Simulation summary

[ωB97X-D3(BJ)] gaseous V(NMe2), name: (dimethylamido)vanadium: V Hirshfeld charge = 0.19 e, Hirshfeld charge of the dimethylamido group = -0.19 e, Hirshfeld spin population on the V atom = 3.95, Hirshfeld α − β electron population of the N(CH₃)₂ fragment = 0.05
[ωB97X-D3(BJ)] gaseous VS2⁺, triplet, rearranged, cation of: vanadium disulfide: V Hirshfeld charge = 0.77 e, Hirshfeld atomic charge of each S = 0.11 e, Hirshfeld spin population on the V atom = 2.91, Hirshfeld spin population ρ_spin of each S = -0.46
[ωB97X-D3(BJ)] gaseous V(O)Me3⁻, doublet, anion of: trimethyloxovanadium: V Hirshfeld charge = 0.35 e, O Hirshfeld charge = -0.45 e, least positive Hirshfeld charge on one methyl ligand = -0.30 e, most positive Hirshfeld partial charge among the CH3 ligands = -0.29 e, Hirshfeld spin population on the V atom = 0.99, Hirshfeld spin population on the O atom = -0.05
[ωB97X-D3(BJ)] gaseous V(NEtMe)4⁺, singlet, cation of: tetrakis(ethylmethylamido)vanadium: V Hirshfeld charge = 0.49 e, Hirshfeld charge on each ethylmethylamido ligand = 0.13 e
[ωB97X-D3(BJ)] gaseous V(SH)2, name: bis(sulfanyl)vanadium: V Hirshfeld charge = 0.45 e, Hirshfeld charge of each hydrosulphide ligand = -0.23 e, Hirshfeld spin population on the V atom = 2.94, Hirshfeld spin population on each sulfanyl ligand = 0.03
[ωB97X-D3(BJ)] gaseous V(O)Me, name: methyloxovanadium: V Hirshfeld charge = 0.61 e, O Hirshfeld charge = -0.39 e, Hirshfeld (stockholder) charge of the coordinated methyl group = -0.23 e, Hirshfeld spin population on the V atom = 2.11, Hirshfeld spin population on the O atom = -0.12, CH3 spin population (Hirshfeld) = 0.01
[ωB97X-D3(BJ)] gaseous V(OiPr)⁺, quartet, cation of: isopropoxovanadium: V Hirshfeld charge = 0.94 e, Hirshfeld (stockholder) charge of the isopropoxy moiety = 0.06 e, Hirshfeld spin population on the V atom = 3.05, Hirshfeld spin population on the isopropoxide ligand = -0.05
[ωB97X-D3(BJ)] gaseous VMe3⁻, quartet, anion of: trimethylvanadium: V Hirshfeld charge = 0.17 e, Hirshfeld fragment charge per coordinated methyl group = -0.39 e, Hirshfeld spin population on the V atom = 2.84, Hirshfeld spin population per CH3 ligand = 0.05
[ωB97X-D3(BJ)] gaseous V(OH)2⁻, triplet, anion of: dihydroxovanadium (remark: a ground state's spin is unsure): V Hirshfeld charge = -0.38 e, net Hirshfeld charge per coordinated OH group = -0.31 e, Hirshfeld spin population on the V atom = 2.06, net Hirshfeld spin on each coordinated OH group = -0.03
[ωB97X-D3(BJ)] gaseous VOF2⁺, singlet, cation of: difluorooxovanadium: V Hirshfeld charge = 1.20 e, O Hirshfeld charge = -0.07 e, Hirshfeld atomic charge of each F = -0.07 e
[ωB97X-D3(BJ)] gaseous V(SH)3⁺, doublet, cation of: tris(sulfanyl)vanadium: V Hirshfeld charge = 0.50 e, least positive Hirshfeld charge on one sulfanyl ligand = 0.16 e, most positive Hirshfeld charge on one sulfanyl ligand = 0.18 e, Hirshfeld spin population on the V atom = 1.28, lowest Hirshfeld spin population on one sulfanyl ligand = -0.12, highest Hirshfeld spin population on one sulfanyl ligand = -0.04
[ωB97X-D3(BJ)] gaseous VMe, name: methylvanadium: V Hirshfeld charge = 0.26 e, Hirshfeld (stockholder) charge of the coordinated methyl group = -0.26 e, Hirshfeld spin population on the V atom = 3.94, CH3 spin population (Hirshfeld) = 0.06
[ωB97X-D3(BJ)] gaseous VCp⁻, sextet, anion of: (cyclopentadienyl)vanadium (remark: a ground state's spin is unsure): V Hirshfeld charge = -0.48 e, Hirshfeld fragment charge of Cp = -0.52 e, Hirshfeld spin population on the V atom = 4.55, cyclopentadienyl ligand spin population from Hirshfeld analysis = 0.45
[ωB97X-D3(BJ)] gaseous VMe3⁺, quartet, rearranged, cation of: trimethylvanadium: V Hirshfeld charge = 0.64 e, Hirshfeld spin population on the V atom = 2.88
[ωB97X-D3(BJ)] gaseous VI3⁺, doublet, cation of: vanadium triiodide: V Hirshfeld charge = 0.32 e, Hirshfeld atomic charge of each I = 0.23 e, Hirshfeld spin population on the V atom = 1.37, Hirshfeld spin population ρ_spin of each I = -0.12
[ωB97X-D3(BJ)] gaseous V(O)Me⁺, doublet, cation of: methyloxovanadium: V Hirshfeld charge = 1.09 e, O Hirshfeld charge = -0.17 e, Hirshfeld (stockholder) charge of the coordinated methyl group = 0.08 e, Hirshfeld spin population on the V atom = 1.14, Hirshfeld spin population on the O atom = -0.12, CH3 spin population (Hirshfeld) = -0.03
[ωB97X-D3(BJ)] gaseous VI4⁻, triplet, anion of: vanadium tetraiodide: V Hirshfeld charge = 0.08 e, Hirshfeld atomic charge of each I = -0.27 e, Hirshfeld spin population on the V atom = 1.90, Hirshfeld spin population ρ_spin of each I = 0.03